Computed values

Formula & Theory & Remark & Nearest-neighbour distance to Zr at the preferred adsorption site [Å] & Adatom height at the lowest-energy site, relative to the outermost atom of the clean surface [Å] & Adatom spin moment magnitude (Hirshfeld) at the preferred adsorption site [μ_B] \\
\hline
Fe/Zr(0001) (single adatom) & PBEsol & the adatom is metastable, as it's lower once it enters or rearranges the surface; functionals disagree on its spin & 2.36 & 1.52 & 0.00 \\